Computed values

With r2SCAN, we obtain for monoclinic Ag7S3Se [#8] a calculated band gap of 0.00 eV.

Calculations on monoclinic LiO12Te3V [#3] with HSE06 yield a calculated least direct gap of 3.19 eV, a calculated band gap with spin-orbit coupling of 3.19 eV and a calculated least direct gap with spin-orbit coupling of 3.19 eV.

With r2SCAN+rVV10, we obtain for monoclinic Bi2Se7Sn4 [#12] an elastic constant (C46) of -0.3 GPa.

Calculations on tetragonal Co2Nb2Pd [#127] with r2SCAN yield a nearest neighbours (Nb–Co) of 2.45 Å and a nearest neighbours (Co–Pd) of 2.71 Å.

With r2SCAN, we obtain for tetragonal CuPdTa3 [#107] a states at the Fermi level per eV per atom of its element (Ta 5d) of 0.64, a states at the Fermi level per eV per atom of its element (Pd 4d) of 0.19 and a states at the Fermi level per eV per atom of its element (Cu 3d) of 0.10.

With r2SCAN, we obtain for tetragonal Ag3Au4Mn [#139] a mean Bader basin volume (Mn) of 11.4 Å³, a mean Bader basin volume (Ag) of 16.0 Å³ and a mean Bader basin volume (Au) of 19.5 Å³.

Calculations on monoclinic AmBrCl2 [#6] with HSE06 yield a calculated least direct gap of 2.48 eV.

With r2SCAN, we obtain for Hf3CAs [Cmcm] a mean Bader charge (Hf) of 1.38 e, a mean Bader charge (C) of -2.28 e and a mean Bader charge (As) of -1.85 e.

Calculations on tetragonal BiHTi [#129] with r2SCAN+rVV10 yield a magnetisation of 0.028 T and a spin polarisation at Fermi level of 4 %.

With r2SCAN, we obtain for tetragonal AuBa2Sn [#123] a states at the Fermi level of 0.58 per eV per atom.

With r2SCAN, we obtain for monoclinic GaMoTi3 [#12] a mean Bader charge (Ti) of 0.86 e, a mean Bader charge (Mo) of -1.35 e and a mean Bader charge (Ga) of -1.23 e.

With r2SCAN+rVV10 shifted to the HSE06 gap, we obtain for orthorhombic FHfN [#59] a refractive index at long wavelengths of 2.23, an electronic permittivity of 4.99, a refractive index at 589 nm of 2.32, a birefringence at long wavelengths of 0.471, a birefringence at 589 nm of 0.547 and a Abbe number of 20.

Calculations on Cr3Si-type Nb3Si with r2SCAN yield an energy of formation of -0.41 eV/atom.

With r2SCAN, we obtain for rhombohedral Al12Ga6Zn [#148] an electrons per atom (filled shells, Zn 3d) of 9.9, a band centre from the Fermi level (filled shells, Zn 3d) of -8.26 eV, an electrons per atom (filled shells, Ga 4s) of 1.1, a band centre from the Fermi level (filled shells, Ga 4s) of -6.04 eV, an electrons per atom (filled shells, Ga 4p) of 2.0 and a band centre from the Fermi level (filled shells, Ga 4p) of -4.13 eV.

Calculations on rhombohedral CaCe3Rb4S8 [#166] with r2SCAN+rVV10 yield a nearest neighbours (Ce–S) of 2.82 Å, a nearest neighbours (Ca–S) of 2.87 Å and a nearest neighbours (Rb–S) of 3.31 Å.

Calculations on Cu2Au3Ga2 [C2/m] with r2SCAN yield an absorption of a small sphere in water (400 to 700 nm) of 18 μm²/μm³ and an absorption of a small sphere in water (700 to 1350 nm) of 2.6 μm²/μm³.

Calculations on monoclinic Ba2NpO6Rb2 [#12] with r2SCAN+U yield a calculated band gap of 2.99 eV.

With r2SCAN+U+rVV10, we obtain for monoclinic Br8CsFe2 [#12] a states at the Fermi level of 0.12 per eV per atom.

Calculations on K2SrF6 [P-1] with r2SCAN shifted to the HSE06 gap yield a refractive index at long wavelengths of 1.72, an electronic permittivity of 2.95, a refractive index at 589 nm of 1.88, a birefringence at long wavelengths of 0.818, a birefringence at 589 nm of 1.162 and an onset of direct absorption at 1 per μm of 3.37 eV.

With r2SCAN, we obtain for orthorhombic NbPTc [#62] a volume of 14.4 Å³/atom.

Calculations on Y2AsP [P4/mmm] with r2SCAN (remark: metallic, and in good metals electrons carry most of the heat) yield a bulk over shear modulus of 1.41, a longitudinal sound speed of 5.80 km/s, a transverse sound speed of 3.51 km/s, a mean sound speed of 3.88 km/s, a Debye temperature of 401 K and a minimum lattice thermal conductivity of 0.86 W/(m K).

Calculations on triclinic NaFe2(SO3)2(OH)·H2O [#2] with r2SCAN+U+rVV10 yield a bulk modulus of 49 GPa.

Calculations on monoclinic HfSc2Te6Tl2 [#12] with r2SCAN+rVV10 yield a nearest neighbours (Hf–Te) of 2.89 Å, a nearest neighbours (Sc–Te) of 2.92 Å and a nearest neighbours (Tl–Te) of 3.37 Å.

With r2SCAN, we obtain for Y2Cu4ZnGe3 [P-4m2] an interband ε2 (3 eV) of 12 and an interband ε2 (5 eV) of 8.3.